Calculated properties

Q: What does PBE0@PBE give for a (100)-cut slab of ordered Ga0.4Al0.6As (film thickness ~8 Å, {110}-oriented with respect to the parent cubic axes)?
A: The electron affinity is 3.51 eV.

Task: estimate the PET-OMAD-S (machine-learned potential) result for the (11-20) facet of CdGeN2 (cadmium germanium nitride) (space group P3m1, #156) (9.8 Å thick layer).
Answer: surface energy 0.61 J/m2

Task: estimate the rev-vdW-DF2 result for SnBiSbTe4 (space group R3m).
Answer: computed band gap 0.22 eV

Q: What does GFN1-xTB (tight binding) give for Sn4GeCSi10 (space group Pm, #6)?
A: The volume is 21.8 Å³/atom.

Task: estimate the DFT (PBEsol) result for a neutral nitrogen vacancy (Vac_N) in VTiCN (space group R3m, #160) (supercell of 28 atoms).
Answer: mean outward shift of the defect site's first shell of neighbours 0.093 Å and largest shift of a host atom 0.120 Å

Q: What does DFT (PBEsol) give for NaLiVBiO6 (space group R3, #146)?
A: The formation energy is -1.72 eV/atom.

Q: What does DFT (PBEsol) give for a neutral Si-on-Ir antisite in Ti3IrSi4 (space group Pm) (32-atom cell, from the pure elements)?
A: The formation energy is 2.28 eV.

Task: estimate the DFT (PBE) result for a neutral Al vacancy in YAl2 (space group Fd-3m) (24-atom cell) (remark: doubtful).
Answer: density of states within about 0.4 eV of the Fermi level 0.618 states/eV per atom

Task: estimate the r2SCAN+rVV10 result for Cd substituting for Al (6-fold site) in YAl3N4 (space group C2/m) (1 in 12) (remark: doubtful: it includes the strain energy of another functional's geometry).
Answer: substitution energy 4.82 eV

Task: estimate the DFT (PBE) result for a neutral ruthenium vacancy (V_Ru) in TiRuO4 (space group P-421m, #113) (24-atom supercell, elemental reference states).
Answer: formation energy 3.97 eV

Task: estimate the r2SCAN meta-GGA result for oxygen on the nitrogen site (O_N) in BC2N (space group P2221, #17) (1-in-8 doping, with -0.8% equibiaxial strain parallel to (010)).
Answer: substitution energy 1.28 eV

Q: What does MS2 give for silver on the copper site (Ag_Cu) in CuCr2Se4 (space group I41/amd, #141) (1/4 substitution)?
A: The density of states within about 0.4 eV of the Fermi level is 0.318 states/eV per atom, the spin polarisation near the Fermi level is 45.53 %, the net spin moment of the cell is 21.48 μB and the largest spin moment on one atom is 2.882 μB.

Q: What does DFT-LDA give for the CuPt-type In0.5Al0.5P(11-20) surface (10.1 Å thick layer)?
A: The ionization energy is 5.56 eV.

Q: What does HSE06+D3(BJ) give for lithium on the sodium site (Li_Na) (site 3 of 3) in ordered NaCl0.8Br0.2 (space group C2/m, #12) (1/15 substitution)?
A: The computed widest gap near the Fermi level is 5.607 eV and the computed gap between filled and empty levels is 5.607 eV.

Task: estimate the DFT (PBE) result for the hcp nickel(0001) surface (12.3 Å thick layer).
Answer: work function 5.07 eV
In experiments on Ni (Fm-3m), the work function is 5.03 eV (Richardson value with A = 1380 A/cm2K2, thermionic emission).

Task: estimate the DFT-LDA result for the (11-20) surface of GaAlAsSb (space group P3m1) (6.3 Å film).
Answer: electron affinity 4.68 eV